crystal  space group  method  remark  result
Ca2Pd3Al  R-3m, rhombohedral  AM05  doubtful: it includes the strain energy of another functional's geometry  ΔEf -0.76 eV per atom
Ta2W2Ru  Fmmm, orthorhombic  r²SCAN  -  calculated electronic band gap 0.00 eV